Simulation summary

reaction Ru(dmpd)2* → Ru(CH3C(CH)CHC(CH2)CH3)(dmpd)* + H* on Ru(0001) precovered with 7.5 O per nm², 1.59 nm² cell, dmpd: 2,4-dimethylpentadienyl | harmonic transition-state theory on rev-vdW-DF2 (remark: this method missed its lab check on clean surfaces' barriers; may be too fast, as any rise to the separated fragments isn't counted) | log10 of the forward rate constant in s⁻¹ at 200 °C: 12.3 | log10 of the forward rate constant in s⁻¹ at 300 °C: 12.5 | log10 of the forward rate constant in s⁻¹ at 400 °C: 12.7
low-density amorphous structure of InGaZnO4 at 5.53 grams per cubic centimetre, In atom (neighbours O at 2.10, 2.15, 2.26 and 2.49 Å; H at 2.44 Å; nearest metal Zn at 2.72 Å; 2.27 Å from the defect) with the most spin in its sphere at an O vacancy holding one H (charge 0; as H on metal; the missing O was bonded to 1 In, 1 Ga and 1 Zn; nearest metals Ga at 1.7 Å, Zn at 2.2 Å, In at 2.3 Å, Ga at 2.8 Å and Ga at 3.3 Å) | DFT-r2SCAN (remark: not checked against measurements; a learned potential made the glass; it may ionize in a larger cell; this method's Ga and In couplings were 30 to 70% too small in two measured radicals; the isotropic part lacks core polarization; this form is never the stable one in HSE06) | Fermi contact term for ¹¹⁵In: 6878 MHz | ¹¹⁵In A-tensor principal value (smallest by absolute value): 6826 MHz | second-strongest principal hyperfine coupling to the indium-115 nucleus: 6828 MHz | A_max(¹¹⁵In) (hyperfine principal value of largest magnitude): 6978 MHz
clean Ir(111), ordered monolayer of the phosphonic acid C12H11O3P (R-PO(OH)2 → RPO3H* + ½ H2, R = biphenyl-4-yl), Γ = 5.24 molecules nm⁻², 2/cell | optB88-vdW on rev-vdW-DF2 geometries (remark: this kind of calculation missed its lab check; such changes were mostly too negative; noisy by about 0.05 eV) | work function shift ΔΦ on coating: -3.23 eV
aqueous-phase [Te(C6H6O7)(OH)2(H2O)], octahedral, singlet, ligand bound by 1 alcohol O and 2 carboxyl O, protonated at carboxyl O ×2; ligand, in any protonation state: citrate | ωB97M-V/SMD//B3LYP-D4 with 12 explicit outer waters | summed IAO partial charge of the outer waters: 0.12 e
otherwise H-passivated 3C-SiC(001)-2×1, reaction PH3(g) → PH2* + H* (dissociative adsorption) at the two atoms of one dimer (bare Si and bare Si), 1.52 nm² simulation cell | r2SCAN+rVV10 | change in activation energy on including ZPE, with the adsorbed state as the initial state: -0.09 eV | ZPE(TS) − ZPE(separated reactants): 0.02 eV | ΔZPE_ads before reaction: 0.11 eV | zero-point energy correction to the reaction energy from the separated reactants to the product: 0.11 eV
rutile (titanium dioxide), cobalt replacing titanium, charge +1, spin 1, about C1 symmetry, nucleus: O with 3 Ti at 1.90 to 2.02 Å, 2.83 Å from the atom with the most spin | DFT-HSE06 (remark: this charge is never the stable one) | isotropic part of the ¹⁷O hyperfine tensor: -1.70 MHz | ¹⁷O anisotropic hfi parameter (A∥ − a)/2: -1.75 MHz | spin density integrated over the atom's Voronoi cell: 0.018 electrons | s-orbital spin population in the atom's PAW sphere: 0.001 electrons | integrated p spin density inside the atomic PAW sphere: 0.016 electrons
cubic scandium oxide (Ia-3), defect pair of fluorine replacing oxygen and a scandium-site vacancy, charge -2, on the Sc site with 6 O at 2.12 Å, atom: F with 3 Sc at 2.11 to 2.24 Å and 2 O at 2.63 to 2.65 Å, part of the defect | DFT-r2SCAN | F Bader charge q (ground state): -0.81 e
HfSiO4 (amorphous), reaction Si-O + H2S → Si-SH + H-O of one molecule with one Si-O bond, one 1.61 Å site chosen for low transition-state and product energies, attacked Si having 4 O nearest neighbours, leaving O having 1 Si and 1 Hf, at an angle of 137° to the bond | r2SCAN+rVV10 (remark: barely checked against measurements; a learned potential made the glass; other bonds change too; probably about 0.2 eV too low, to judge by coupled cluster on molecules; the search is unsure in glasses with a metal; the highest of 2 saddles; the attacked bond doesn't fully break; a higher saddle may lie on the way) | energy of the transition state with respect to the separated reactants (free molecule and glass): 0.08 eV
a bilayer of GaSe-type GaInSe2 (Se-In-Ga-Se from the bottom) on GaSe-type GaInSe2 (Se-Ga-In-Se from the bottom) midway between AbbA BccB and AbbA CaaC stacking, sites lettered from the bottom, anions in capitals | optB86b-vdW (remark: not checked against measurements; sensitive to the choice of valence shells) | stacking energy relative to AbbA BccB: 16.01 meV per unit cell | perpendicular distance between facing atomic planes of neighbouring layers: 3.198 Å
the reaction Ru(acac)2(CO)2* → Ru(acac)(CO)2* + acac* on Al-terminated RuAl(100) precovered with 2.5 CH3 per nm², 1.61 nm² cell, acac: acetylacetonate | optB88-vdW//rev-vdW-DF2 (remark: the same calculation in rev-vdW-DF2 missed its lab check on clean surfaces' barriers) | ETS − EIS, with the adsorbed reactant as initial state: 0.97 eV
SiH2Cl2 adsorbed on Si-terminated C54-TiSi2(111) precovered with 1.7 C6H6 per nm², 1.82 nm² cell | rev-vdW-DF2 (remark: it may split as it lands) | shortest Si-Ti distance (adsorbate Si, surface Ti): 2.64 Å | shortest Si-Si bond length at the adsorbate/surface interface: 2.73 Å | shortest H-Ti distance (adsorbate H, surface Ti): 1.82 Å | shortest H-Si distance (adsorbate H, surface Si): 1.83 Å | longest Cl-Si bond length in the adsorbate: 2.15 Å | longest Si-H bond length in the adsorbate: 1.83 Å
OsAl (Pm-3m), In migration by the vacancy mechanism, on Al's site, paired with a vacancy of Al | DFT-r2SCAN | Bader charge on In at the saddle point: 0.69 e | μ(In) at the transition state: 0 μ_B | saddle-point relaxation volume: 8.3 Å^3 | shortest In-Os interatomic distance at the saddle point: 2.65 Å | shortest In-Al interatomic distance at the saddle point: 3.00 Å
the reaction SiI3N(C(CH3)(NCH(CH3)2))(CH(CH3)2)* → SiI2N(C(CH3)(NCH(CH3)2))(CH(CH3)2)* + I* on Co/Si-terminated CoSi2(110) | harmonic transition-state theory on optB88-vdW//rev-vdW-DF2 (remark: the same calculation in rev-vdW-DF2 missed its lab check on barriers; further bonds break past the saddle) | base-10 logarithm of the per-site reverse rate constant in s⁻¹ at 300 °C and unit coverages: -5.2 | log10 of the reaction probability per incident gas molecule at 300 °C: -0.1
Q³ α-cristobalite SiO2(101) surface (4.9 SiOH nm⁻²), band of the torsion of OH bonded to Si (mixed with the C-O stretch of O bonded to Al and C; the lower in wavenumber of 2 such; one mode per cell) at the reacting site after the step O-SiMe3* + AlMe2(OiPr) → O-AlMe(OiPr)* + SiMe4 (earlier: SiMe3(NMe2) binds at O-H and loses NMe2 as HNMe2), slab model with a cell area of 1.6 nm² | r2SCAN+rVV10 (remark: such values missed their lab check in r2SCAN+rVV10; the product may have lower forms) | harmonic frequency ω: 956 cm^-1
zirconium diboride (P6/mmm), Cl trapped at a vacancy of Zr, Cl coordinated by 4 B and 2 Zr | DFT-r2SCAN | nearest Cl–B separation: 1.96 Å | nearest Cl–Zr separation: 2.48 Å | off-center displacement of Cl from the vacancy at the nearest ideal Zr site: 0.85 Å
half-monolayer (2×1) phase of O in triply coordinated sites on Mo(110), C atom (in C4H9O; bonded to 3 H and C; one of 3 alike) of reacted Hf(OtBu)4 (split into C12H27HfO3 (on O) and C4H9O (on Mo)), adsorbed at a surface density of 0.55 × 10¹⁴ per cm² | r2SCAN ΔSCF on r2SCAN+rVV10 geometries (remark: its lab check passed, but had no case like this; other products may be lower) | C 1s core-level binding energy relative to EF (calibrated against one experimental peak): 284.27 eV